[r2SCAN] Hf2Au(101) slab (space group #139), outermost layer a half-occupied layer of Au, subsurface Hf: work function = 3.87 eV
[r2SCAN] MoP2 (space group Cmc21), (021) surface, ending in half a plane of P over P and P: work function = 5.56 eV
[r2SCAN+rVV10] Sr7Bi3O2(001) slab (space group #139), outermost layer O, subsurface 2 Sr: work function = 3.36 eV
[r2SCAN] YRu2RhB2 (space group Cmmm), (001) surface, ending in Ru2Rh over YB2: work function = 4.36 eV